Computed values

formula  symmetry  case  lab value  method  result
trigonal VMoN2  P-3m1  -  -  PBEsol  lattice parameter a 2.780 angstrom; c-axis lattice parameter 5.443 angstrom; D_calc 7.974 g/cm^3; avg. NN distance r_NN 2.079 angstrom; minimum nearest-neighbour distance 2.053 angstrom
tetragonal NaAgO  I4/mmm  -  a = 9.52, c = 4.617 Å  PBEsol  lattice parameter a 9.360 angstrom; c-axis lattice parameter 4.638 angstrom
C15 NbCr2  Fd-3m  Ta substituting for Nb, 1 in 8  -  PBE  lattice parameter a 6.941 angstrom; doped-site bond distance d_avg, averaged over the 16 nearest neighbours 2.906 angstrom; change in cell volume per atom -0.086 %
orthorhombic ordered Hf0.5Ti0.5O2  Pmc2_1  -  Hf0.5Ti0.5O2 (Pbcn): density 7.21 g/cm³  PBEsol  lattice parameter a 3.849 angstrom; unit-cell edge length b 9.296 angstrom; c-axis lattice parameter 6.130 angstrom; D_calc 4.396 g/cm^3; avg. NN distance r_NN 1.891 angstrom; mean Hf–neighbor distance (5 nearest neighbors) 2.004 angstrom
orthorhombic ordered Mg0.5Zn0.5F2  Cmmm  -  -  PBE  lattice parameter a 6.702 angstrom; unit-cell edge length b 6.728 angstrom; c-axis lattice parameter 3.136 angstrom; D_calc 3.891 g/cm^3; avg. NN distance r_NN 2.028 angstrom; minimum nearest-neighbour distance 2.016 angstrom
rhombohedral ordered Cd0.2Hg0.8S  R3m  -  -  PBEsol  lattice parameter a 4.150 angstrom; c-axis lattice parameter 50.74 angstrom; D_calc 7.077 g/cm^3; avg. NN distance r_NN 2.538 angstrom; minimum nearest-neighbour distance 2.527 angstrom
tetragonal RhCoAl2  P4/mmm  manganese-on-rhodium substitution, 1 out of 8  -  PBE  lattice parameter a 4.134 angstrom; c-axis lattice parameter 2.939 angstrom; doped-site bond distance d_avg, averaged over the 8 nearest neighbours 2.480 angstrom; change in cell volume per atom -0.795 %
monoclinic PbSiCl6  C2  -  -  PBE+D3(BJ)  lattice parameter a 6.770 angstrom; unit-cell edge length b 11.73 angstrom; c-axis lattice parameter 5.924 angstrom; D_calc 3.164 g/cm^3; avg. NN distance r_NN 2.321 angstrom; mean Si–neighbor distance (6 nearest neighbors) 2.241 angstrom
CeMg2Si2-type BaPd2As2  -  potassium-on-barium substitution, K doping level: 16.7%  -  r2SCAN  lattice parameter a 4.371 angstrom; c-axis lattice parameter 5.793 angstrom; doped-site bond distance d_avg, averaged over the 16 nearest neighbours 3.550 angstrom; change in cell volume per atom -0.550 %
TiSi  -  (010) thin film, thickness: approx. 8 Å  -  PBEsol  lattice parameter a 3.607 angstrom; unit-cell edge length b 3.789 angstrom; avg. NN distance r_NN 2.617 angstrom; geometric thickness (center to center of the outermost atoms) 6.159 angstrom
orthorhombic PdSe2  Pbca  arsenic-on-selenium substitution, 1 out of 16  -  r²SCAN+rVV10  lattice parameter a 6.195 angstrom; unit-cell edge length b 6.195 angstrom; c-axis lattice parameter 6.195 angstrom; doped-site bond distance d_avg, averaged over the 4 nearest neighbours 2.506 angstrom; change in cell volume per atom -0.466 %
InTe  -  two-dimensional crystal  -  PBE  lattice parameter a 4.391 angstrom; unit-cell edge length b 6.151 angstrom; avg. NN distance r_NN 2.859 angstrom; geometric thickness (center to center of the outermost atoms) 3.752 angstrom; mean Te–neighbor distance (3 nearest neighbors) 2.904 angstrom
monoclinic Sn2Ge2SSe3  Pm  arsenic-on-selenium substitution (site 1 of 3), As doping level: 8.33%  -  r²SCAN+rVV10  lattice parameter a 4.574 angstrom; unit-cell edge length b 3.860 angstrom; c-axis lattice parameter 11.13 angstrom; doped-site bond distance d_avg, averaged over the 3 nearest neighbours 2.638 angstrom; change in cell volume per atom -1.566 %
L11 NiCu  -  lithium-on-nickel substitution, Li doping level: 12.5%  -  PBEsol  lattice parameter a 2.476 angstrom; c-axis lattice parameter 12.20 angstrom; doped-site bond distance d_avg, averaged over the 12 nearest neighbours 2.486 angstrom; change in cell volume per atom 0.346 %
fcc ScH2  -  -  a = 4.784 Å (fluorite, 298 K)  r2SCAN  lattice parameter a 4.772 angstrom
monoclinic TiAu4  C2/m  niobium-on-titanium substitution, 1 out of 6  -  PBE  lattice parameter a 9.290 angstrom; unit-cell edge length b 4.037 angstrom; c-axis lattice parameter 6.567 angstrom; doped-site bond distance d_avg, averaged over the 12 nearest neighbours 2.903 angstrom; change in cell volume per atom 0.445 %